{"formula": "Sn3PbSeS3", "sg": "P4/mmm, No. 123", "xc": "PET-MAD-S 1.6 (machine-learned potential)", "remark": "doubtful: the cell and its end members may not have kept one structure", "energy of mixing from Pb4SeS3 and Sn4SeS3 in the Pm-3m structure [meV/atom]": 6.604}